Compound  Symmetry  Functional  Elastic constant C44 [GPa]  Poisson's ratio (Hill average)
Ti₃NbZn₂  No. 123  PET-OMat-S (machine-learned potential)  63.42  0.364